{"compound": "Pt2Mo-type Ni2V", "space_group": "Immm, No. 71", "system": "biaxially strained by +3.6% in the (001) plane, cell otherwise fixed", "method": "HISS", "DOS within ~0.2 eV of EF [states/eV per atom]": 0.578, "Fermi velocity averaged over the Fermi surface [10⁵ m/s]": 5.265, "strain energy Es [meV per atom]": 45.09, "direction-averaged in-plane stress σip (positive for tension) [GPa]": 16.90}
{"compound": "orthorhombic intermetallic ZrTi2Pd5", "space_group": "Imm2, No. 44", "method": "PBEsol", "mean atomic volume [A^3/atom]": 15.8}
{"compound": "trigonal Mo2TaSi3C6", "space_group": "P3m1, No. 156", "method": "LDA", "DOS within ~0.4 eV of EF [states/eV per atom]": 0.333}
{"compound": "half-Heusler TiPtGe", "space_group": "F-43m", "system": "+2.4% biaxial strain in the (110) plane", "method": "PBEsol", "directionally averaged hole effective mass (harmonic mean) [m₀]": 0.611, "strain energy Es [meV per atom]": 15.53, "direction-averaged in-plane stress σip (positive for tension) [GPa]": 6.038}
{"compound": "cubic intermetallic NbV4Co", "space_group": "F-43m, No. 216", "method": "PET-OMat-S (machine-learned potential)", "longitudinal sound speed in the polycrystalline material [km s⁻¹]": 5.793, "transverse elastic wave velocity in the polycrystal [km s⁻¹]": 2.675, "Debye temperature ΘD from the average sound velocity [K]": 370.7}
{"compound": "rhombohedral titanium copper boride TiCuB", "space_group": "R-3m, No. 166", "method": "r2SCAN-L", "mean atomic volume [A^3/atom]": 11.7}
{"compound": "monoclinic Ga2Li2S3Te", "space_group": "C2, No. 5", "method": "vdW-DF3-opt2", "mean atomic volume [A^3/atom]": 22.0}
{"compound": "Ni2Ru3", "space_group": "Immm", "method": "rev-vdW-DF2", "DOS within ~0.2 eV of EF [states/eV per atom]": 1.368}
{"compound": "tetragonal potassium rubidium lithium telluride KRb3Li4Te4", "space_group": "I4mm, No. 107", "method": "GLLB-SC", "electron band mass [m₀]": 0.29}
{"compound": "orthorhombic barium copper titanium sulfide BaCu2TiS4", "space_group": "I222, No. 23", "system": "3 GPa", "method": "HSE06", "a [Å]": 5.980, "cell length b [Å]": 7.146, "length of lattice vector c [Å]": 7.995, "ρ [g/cm3]": 4.283, "mean nearest-neighbor separation [Å]": 2.323, "smallest first-neighbour distance of sulfur [Å]": 2.196}
{"compound": "monoclinic TiCr2Te2Se2", "space_group": "Cm, No. 8", "system": "-1% uniaxial deformation along [100]", "method": "r2SCAN", "DOS within ~0.2 eV of EF [states/eV per atom]": 0.314, "degree of spin polarisation around EF [%]": 48.18, "max. atomic spin moment ms [Bohr magnetons]": 3.220}
{"compound": "C6H16Al2Cl4N2", "space_group": "P-1", "system": "at 1.5 GPa", "method": "PET-OMAD-S+D3(BJ) (machine-learned potential)", "lowest Γ-point phonon frequency excluding acoustic modes (imaginary reported as negative) [cm^-1]": 59.72}
{"compound": "trigonal WTa2Si3C6", "space_group": "P3m1, No. 156", "method": "PBEsol", "DOS within ~0.4 eV of EF [states/eV per atom]": 0.261}
{"compound": "hexagonal intermetallic WFe5", "space_group": "P-62m, No. 189", "method": "optB88-vdW", "remark": "doubtful", "DOS within ~0.2 eV of EF [states/eV per atom]": 1.190}
{"compound": "triclinic copper molybdenum oxide Cu2Mo2O7", "space_group": "P-1, No. 2", "method": "SevenNet-0 (machine-learned potential)", "polycrystalline shear modulus in the Voigt-Reuss-Hill approximation [GPa]": 18.99, "E_VRH [GPa]": 51.36, "Poisson's ratio (Hill)": 0.352, "longitudinal sound speed in the polycrystalline material [km s⁻¹]": 4.058, "transverse elastic wave velocity in the polycrystal [km s⁻¹]": 1.939, "Debye temperature ΘD from the average sound velocity [K]": 277.0}
{"compound": "tetragonal Al4C2SSe", "space_group": "I-4, No. 82", "method": "PBEsol", "mean atomic volume [A^3/atom]": 15.9}
{"compound": "tetragonal intermetallic WCo2Ni", "space_group": "I-4m2, No. 119", "method": "SevenNet-l3i5 (machine-learned potential)", "formation energy [eV per atom]": -0.13}
{"compound": "orthorhombic SiS", "space_group": "Cmc21, No. 36", "method": "HSE06+D3(BJ)", "mean atomic volume [A^3/atom]": 21.3}
{"compound": "rhombohedral lithium lutetium telluride LiLuTe2", "space_group": "R-3m, No. 166", "method": "PBEsol", "Debye temperature ΘD from the average sound velocity [K]": 207.2}
{"compound": "orthorhombic Ge2S2TeSe", "space_group": "Pmc21, No. 26", "method": "rev-vdW-DF2", "DOS within ~0.4 eV of EF [states/eV per atom]": 0.304}
{"compound": "tetragonal HgMn2S2Te", "space_group": "I-4m2, No. 119", "method": "LDA", "remark": "not the ground state; doubtful: it includes the strain energy of another functional's geometry", "formation energy [eV per atom]": 0.00}
{"compound": "trigonal barium zinc arsenide BaZn2As2", "space_group": "P-3m1, No. 164", "system": "(0001) plane strained biaxially by -2%", "method": "PET-OMAD-S (machine-learned potential)", "strain energy Es [meV per atom]": 6.536, "direction-averaged in-plane stress σip (positive for tension) [GPa]": -2.345}
{"compound": "Nb2CrRh", "space_group": "P4/mmm", "method": "RPA@r2SCAN", "remark": "doubtful: it includes the strain energy of another functional's geometry", "formation energy [eV per atom]": -0.18}
{"compound": "Cu6AgAuZn4", "space_group": "I4/mmm", "method": "PET-OMat-S (machine-learned potential)", "formation energy [eV per atom]": -0.06}